Calculated properties

r2SCAN meta-GGA gives a neutral Au vacancy (V(Au)) (9-fold site) in Ca3Au4Ge2 in C2/m, monoclinic (simulation box of 36 atoms) a density of states within about 0.4 eV of the Fermi level of 0.422 states/eV per atom.